With r2SCAN+rVV10, we obtain for a surface O atom (bonded to H and Si, and to Hf of the adsorbate; donating an H bond to O; 2.7 Å below the adsorbate-free surface's top heavy atom; one of 2 alike) beside intact adsorbed HfBr4 on amorphous SiO2 terminated with 2.1 OSiMe3 and 2.1 OH per nm² (adsorption density 0.69 nm⁻²) (remark: one small patch, and a learned potential made the glass; the surface is metastable, as it has a lower form) an oxygen–hydrogen bond length of 0.99 Å, an oxygen–silicon bond length of 1.63 Å, an O–Hf bond length to the adsorbate of 2.37 Å and a r(H···O) as hydrogen-bond donor of 1.69 Å.